{"compound": "diamond cubic Si", "system": "O–Pt complex (O_i–Pt_Si), charge -1, spin 1/2, about Cs symmetry, nucleus: Si with 4 Si at 2.32 to 2.37 Å, 3.86 Å from the atom with the most spin, mean of 2 alike", "method": "HSE06", "remark": "sensitive to the k-mesh", "spin density integrated over the atom's Voronoi cell [electrons]": 0.023, "s-projected spin magnetization within the atom's PAW sphere [electrons]": 0.003, "p-projected spin magnetization within the atom's PAW sphere [electrons]": 0.009}